First-principles data

Crystal	Symmetry	System	Theory	Remark	Formation enthalpy [eV]
KFe2As2	I4/mmm	neutral As-on-Fe antisite, 25-atom cell, from the pure elements	SevenNet-0 (machine-learned potential)	-	0.67
chalcopyrite CuAlS2	I-42d	neutral Cu interstitial, 32-atom cell, from the pure elements	DFT (r2SCAN)	doubtful: it includes the strain energy of another functional's geometry	3.39
ZnCdIn4O8	F-43m, no. 216	point defect V_In[0], 28-atom supercell, elemental reference states	DFT (PBEsol)	doubtful	8.50
SnSSe	I41md, no. 109	point defect V_S[0], 24-atom supercell, elemental reference states	r2SCAN+D3(BJ)	doubtful: it includes the strain energy of another functional's geometry	1.97